{"formula": "HfRh₃Ge₂", "sg": "P6₃/mmc", "case": "neutral vacancy on the rhodium sublattice (14-fold site), 36-atom cell", "xc": "DFT-r2SCAN", "density of states within about 0.4 eV of the Fermi level [states/eV per atom]": 0.380}
{"formula": "WNiP", "sg": "P31m", "case": "carbon at the phosphorus position (3-fold site), 1 in 9", "xc": "TM", "remark": "doubtful: it includes the strain energy of another functional's geometry", "substitution energy [eV]": 2.63}
{"formula": "FrTl₂F₇", "sg": "Cmmm", "case": "neutral vacancy on the fluorine sublattice (5-fold site), 30-atom cell", "xc": "DFT-HSE06", "calculated widest gap near the Fermi level [eV]": 3.449, "calculated gap between filled and empty levels [eV]": 0.000}
{"formula": "SrRh₂SiGe", "sg": "I4mm", "case": "arsenic at the germanium position, 1 in 5", "xc": "r²SCAN+SOC", "density of states within about 0.4 eV of the Fermi level [states/eV per atom]": 0.340}
{"formula": "IrRh₂Pt₁₂", "sg": "I4/m", "xc": "DFT (LDA)", "remark": "doubtful: it includes the strain energy of another functional's geometry", "energy of mixing from RhPt4 and IrPt4 in the I4/m structure [meV/atom]": -1.294}
{"formula": "WVS₄", "sg": "Cm", "case": "atomically thin sheet, 1 layer", "xc": "mBEEF", "work function [eV]": 6.19}
{"formula": "Fe₃Al", "sg": "I4/mmm", "case": "(1 0 0) slab, 8.0 Å film", "xc": "HISS", "calculated band gap [eV]": 0.00, "expt.": "bulk Fe3Al (Fm-3m): band gap 0 eV (metallic, no gap)"}
{"formula": "NbIrNiZn", "sg": "I-4m2", "case": "copper at the nickel position, 1 in 8", "xc": "DFT-PBEsol", "substitution energy [eV]": 0.72}
{"formula": "CsKPdH₄", "sg": "I-4m2", "case": "(1 0 0) slab, 6.1 Å film", "xc": "DFT-r2SCAN", "ionization energy [eV]": 4.46}
{"formula": "As5P", "sg": "Aem2", "case": "sheet, 1 layer", "xc": "DFT (LDA)", "remark": "doubtful", "electron affinity [eV]": 3.75}
{"formula": "Al₂AsN", "sg": "Cm", "xc": "DFT-r2SCAN", "electron effective mass [electron masses]": 0.22}
{"formula": "In₂AlAs₃", "sg": "Cmc2₁", "case": "(1 1 0) slab, 4.1 Å film", "xc": "DFT-r2SCAN", "surface energy [J/m²]": 0.50}
{"formula": "Ta₂Ir₂AlSb", "sg": "I-42d", "case": "(1 1 0) slab, 6.4 Å film", "xc": "DFT-HSE06", "work function [eV]": 4.39}
{"formula": "HgZnO₂", "sg": "I-42d", "case": "(1 1 0) slab, 5.3 Å film", "xc": "vdW-DF3-opt1", "remark": "doubtful: it includes the strain energy of another functional's geometry", "surface energy [J/m²]": 0.64}
{"formula": "BaMnIrAs₂", "sg": "I-4m2", "xc": "SevenNet-0 (machine-learned potential)", "remark": "not the ground state", "bulk modulus [GPa]": 55}
{"formula": "C15 TiCo2", "sg": "Fd-3m", "case": "Pt substituting for Co, 1 in 16", "xc": "SOGGA", "density of states within about 0.4 eV of the Fermi level [states/eV per atom]": 1.393}
{"formula": "K₂TlCl₃", "sg": "Immm", "case": "(0 0 1) slab, 13.3 Å film", "xc": "HISS", "electron affinity [eV]": 0.98}
{"formula": "Zr₆VSb₂", "sg": "P31m", "case": "neutral hydrogen in an interstitial position, 27-atom cell", "xc": "r²SCAN+SOC", "density of states within about 0.4 eV of the Fermi level [states/eV per atom]": 0.794}
{"formula": "K₂Pd₃Te₄", "sg": "Fmmm", "case": "(0 0 1) slab, 20.2 Å film", "xc": "DFT-PBEsol", "electron affinity [eV]": 3.21}
{"formula": "Ca3AlO", "sg": "Pm-3m", "xc": "DFT-HSE06", "calculated band gap [eV]": 0.00}
{"formula": "Nb₂WSi₆", "sg": "C222", "case": "neutral vacancy on the niobium sublattice, 36-atom cell", "xc": "r²SCAN+SOC", "density of states within about 0.4 eV of the Fermi level [states/eV per atom]": 0.270}
{"formula": "Pb3ZrTiSnO9", "sg": "Cm", "xc": "DFT-r2SCAN", "mean distance from Ti to its 5 nearest neighbours [Å]": 1.945, "mean distance from Zr to its 5 nearest neighbours [Å]": 2.064}
{"formula": "Ca₂BiS", "sg": "R-3m", "case": "oxygen at the sulfur position, 1 in 7", "xc": "DFT-HSE06", "substitution energy [eV]": -1.08}
{"formula": "Au₂Ag₆Sb", "sg": "Immm", "xc": "DFT-HSE06", "calculated band gap [eV]": 0.00}
{"formula": "Ti2Ag", "sg": "I4/mmm", "case": "Sn substituting for Ti, 1 in 18", "xc": "optPBE-vdW", "substitution energy [eV]": -0.21}
{"formula": "YCu₄Zn₂", "sg": "I4/mmm", "case": "(1 0 0) slab, 15.9 Å film", "xc": "DFT-HSE06", "density of states within about 0.2 eV of the Fermi level [states/eV per atom]": 0.336}
{"formula": "GdPdAl", "case": "(10-10) surface slab, about 12 Å thick, with Lu for the outermost Gd", "xc": "DFT-r2SCAN", "magnetic moment [μB per atom]": 1.65}
{"formula": "TlI3", "sg": "Pnma", "case": "(010) surface, 12.4 Å film", "xc": "PET-OMAD-S (machine-learned potential)", "surface energy [J/m²]": 0.06}
{"formula": "PtS", "sg": "Fm-3m", "xc": "DFT-PBEsol", "density of states within about 0.4 eV of the Fermi level [states/eV per atom]": 0.461, "shear modulus (Hill average) [GPa]": 35.53, "Young's modulus (Hill average) [GPa]": 99.96, "elastic constant C11 [GPa]": 318.5, "elastic constant C12 [GPa]": 109.0, "elastic constant C44 [GPa]": 13.67}
{"formula": "LiCaSb", "sg": "Pnma", "case": "Ni substituting for Li, 1 in 8", "xc": "DFT-r2SCAN", "largest spin moment on one atom [μB]": 0.799}
{"formula": "TlCdSbBr₆", "sg": "P312", "case": "neutral vacancy on the bromine sublattice, 27-atom cell", "xc": "DFT-r2SCAN", "net spin moment of the cell [μB]": 1, "largest spin moment on one atom [μB]": 0.436}
{"formula": "MgPb2SSe2", "sg": "P3m1", "case": "(11-20) surface, 6.1 Å film", "xc": "SCAN+rVV10", "ionization energy [eV]": 4.92}